Computed values

When ZrN (space group P63/mmc) is calculated with LAK, the electronic density of states at the Fermi level N(E_F) is 0.300 states/eV per atom.
We ran DFT-PBE on Ta3Pt3Ge2Si (space group P-6) (keeping the Ta3Co3Ge2Si lattice) and found that its electronic density of states at the Fermi level N(E_F) is 0.659 states/eV per atom.
We ran DFT-PBEsol on L12 Pt3In (space group Pm-3m) and found that its electronic density of states at the Fermi level N(E_F) is 0.810 states/eV per atom and its Fermi velocity averaged over the Fermi surface is 3.867 10⁵ m/s.
We ran r2SCAN+D3(BJ) on MgP2TiSe6 (space group C2) (remark: not the ground state) and found that its electronic density of states at the Fermi level N(E_F) is 0.260 states/eV per atom, its DOS spin polarization near E_F is 43.60 % and its maximum site-projected spin moment is 1.191 Bohr magnetons.